Calculated properties

Q: What does r2SCAN+rVV10 give for the reaction Cl* + H* → HCl(g) (recombinative desorption) with one atom from each of two neighbouring top atoms that aren't dimerised (GeH-Cl and GeH-H) on otherwise H-covered Ge(001)-2×1 at ε∥ = −1.5% (2.48 nm² cell)?
A: The TS distance between the Cl and H atoms that become bonded is 1.46 Å, the TS bond length of the Ge–H bond that is cleaved is 1.94 Å, the TS bond length of the Ge–Cl bond that is cleaved is 2.84 Å and the lower bound on ν_imag at the transition state is 431 cm⁻¹.

Task: estimate the r2SCAN+rVV10 result for the reaction Cl* + H* → HCl(g) (recombinative desorption) at the two atoms of one dimer (Ge-Cl and Ge-H) on otherwise clean pseudomorphic Si0.5Ge0.5(001)-2×1 on Si (−2.0% in-plane strain) (2.36 nm² cell) (remark: one random arrangement of the alloy; the reference surface relaxed to a lower form).
Answer: TS distance between the Cl and H atoms that become bonded 1.46 Å, TS bond length of the Ge–H bond that is cleaved 1.99 Å, TS bond length of the Ge–Cl bond that is cleaved 2.55 Å and lower bound on ν_imag at the transition state 248 cm⁻¹

Q: What does r2SCAN+rVV10 give for the reaction Cl* + H* → HCl(g) (recombinative desorption) at the two atoms of one dimer (Si-Cl and Si-H) on otherwise H-covered Si(001)-2×1, with one As atom in the nearest like top site that isn't bonded to the site (no H on As, 2.36 nm² cell) (remark: the saddle may be that of another motion)?
A: The TS distance between the Cl and H atoms that become bonded is 1.28 Å, the TS bond length of the Si–H bond that is cleaved is 3.70 Å, the TS bond length of the Si–Cl bond that is cleaved is 2.96 Å and the lower bound on ν_imag at the transition state is 146 cm⁻¹.

Q: What does r2SCAN+rVV10 give for the reaction SiH2Cl* + H* → SiH2* + HCl(g) (elimination from an adsorbed fragment; the group's Cl leaves with the other site's H, and its Si atom bonds to that site) at two neighbouring atoms of a step's edge (Si-SiH2Cl and Si-H) on bilayer-stepped 4H-SiC(000-1), otherwise H-saturated (2.62 nm² cell)?
A: The TS distance between the Cl and H atoms that become bonded is 1.72 Å, the d(Si–Si) at the TS (bond formed) is 2.72 Å, the TS bond length of the Si–Cl bond that is cleaved is 3.07 Å, the TS bond length of the Si–H bond that is cleaved is 1.97 Å and the lower bound on ν_imag at the transition state is 759 cm⁻¹.

Task: estimate the r2SCAN+rVV10 result for the etch step HCl(g) → Cl (on 1 Si) + H (on 1 N) (HCl splitting its H-Cl bond, starting over Si and N) on pristine β-Si3N4(10-10) (1.32 nm² cell).
Answer: scissile Cl–H bond length in the transition structure 1.31 Å

Task: estimate the r2SCAN+rVV10 result for the reaction Cl* + H* → HCl(g) (recombinative desorption) at the two atoms of one dimer (Si-Cl and Si-H) on otherwise H-covered Si(001)-2×1 at ε∥ = −1.5% (2.29 nm² cell) (remark: the saddle may be that of another motion).
Answer: TS distance between the Cl and H atoms that become bonded 1.28 Å, TS bond length of the Si–H bond that is cleaved 3.93 Å, TS bond length of the Si–Cl bond that is cleaved 2.92 Å and lower bound on ν_imag at the transition state 125 cm⁻¹